GaSbTeO₆ (P312, no. 149) by LDA (remark: doubtful: it relaxed to a cell whose proportions differ from the given one's by over 8%) → V/N 14 Å³/atom
RbAg3Te2 (P-3m1), +0.8% biaxial strain in the (0001) plane by r2SCAN → strain energy 0.336 meV atom⁻¹, mean in-plane stress σ∥ (positive = tensile) 0.180 GPa
Y₂RhGe (Amm2, no. 38), cell parameters taken from Y₂AuGe by PBEsol → softest optical mode frequency at q = 0 (negative if unstable) 78.37 cm-1
ScInNb₂O₈ (P2, no. 3) by LDA → V/N 11 Å³/atom
antifluorite Li₂O, +0.8% [110] uniaxial strain by PBE0 → calculated E_gap 7.3 eV [experiment: unstrained Li2O (Fm-3m): band gap = 8.0 eV (single crystal)]
Cr3Si-type Mo₃Sn by PBEsol → ρ(300 K) 17 μΩ·cm
Mg₂CdZnTe₄ (Pmm2, no. 25), shear strain of +1.12% between the [010] and [100] directions by MN12-SX → calculated E_gap 2.3 eV
TaCuGe (P6₃/mmc, no. 194) by HISS → V/N 15 Å³/atom
LiFeCl₄ (I4̄, no. 82) by PBEsol → V/N 27 Å³/atom
Ti₃Ir₂AuGa₂Al (Amm2, no. 38) by r2SCAN+SOC → DOS near EF (about ±0.2 eV) 0.436 states/eV per atom
TaMnIrRh (Pmmm, no. 47) by PBEsol+DMFT → maximum long-time d-shell magnetic moment in the paramagnetic phase 2.327 μB, maximum short-time (τ = 0) d-shell moment 2.863 μB
chalcopyrite MgSiN₂, +2% isotropic strain within the (001) plane by PET-OMAD-S (machine-learned potential) → V/N 11 Å³/atom